Formula, Symmetry, Functional, Volume-normalized absorption cross section of a small nanosphere in water (400–700 nm) [μm²/μm³], Volume-normalized absorption cross section of a small nanosphere in water (700–1350 nm) [μm²/μm³]
LaY3Sb4, Cmmm, r²SCAN+rVV10, 12, 4.7
Sr2Cu3Si5, Ibam, DFT-r2SCAN, 14, 6.9
Zr10WSb5, I422, DFT-r2SCAN, 15, 5.4
HfRhPtAu, I-4m2, DFT-r2SCAN, 12, 4.3
Sc6Te3SeS2, C2/m, DFT-r2SCAN, 21, 9.4
Sc4SiTeSe2, P2/m, DFT-r2SCAN, 18, 10
Th2OsPt3Si4, P-4m2, DFT-r2SCAN, 11, 4.8
YbPtSn, P-62m, DFT-r2SCAN, 17, 6.9
Mg3ZnIn2, Ibam, DFT-r2SCAN, 6.8, 3.3
Mg2Ag3Ga, Cmmm, DFT-r2SCAN, 13, 2.8
V3MoFe2, P4/mmm, DFT-r2SCAN, 9.8, 4.5
HfFe4B, P6/mmm, DFT-r2SCAN, 14, 4.4
NiAsP, P2_13, DFT-r2SCAN, 6.8, 1.9
Ba4Mg3Ag, P4/mmm, DFT-r2SCAN, 27, 13
MoFe2B4, Immm, DFT-r2SCAN, 12, 4.5
Sr2Au5Zn2, P4/mmm, DFT-r2SCAN, 22, 4.0
TbCu2In, Fm-3m, DFT-r2SCAN, 17, 6.9
Ca2MgPd4Ga3, P-4m2, DFT-r2SCAN, 31, 4.1
Nb3CSe3, P2_1/m, DFT-r2SCAN, 16, 4.9
Mo3Zn3C, Fd-3m, DFT-r2SCAN, 11, 3.4
HfPd12Al3, P4/mmm, DFT-r2SCAN, 12, 4.9
BaRhSn, P4/nmm, DFT-r2SCAN, 22, 5.1
Pd5Ag2Zn, I4/mmm, DFT-r2SCAN, 21, 4.3
Y3IrIn3Ge2, P-62m, DFT-r2SCAN, 9.7, 2.5